1. Ca₂BiSbO₆ (R3, No. 146): r2SCAN shifted to the HSE06 gap + spin-orbit coupling direct optical absorption onset E_onset at 1 μm⁻¹ 3.69 eV, calculated absorption edge offset above E_g 0.35 eV, direct optical absorption onset E_onset at 10 μm⁻¹ 3.79 eV, direct optical absorption coefficient α at λ = 589 nm 0.00 per μm, ideal solar conversion efficiency of a 0.5 micron thick PV cell without phonon-assisted absorption 0.5 %
2. Yb (P6₃/mmc, No. 194): r2SCAN reflectivity (450 nm) 61 %, reflectivity (550 nm) 59 %, reflectivity (633 nm) 56 %, reflectivity (650 nm) 56 %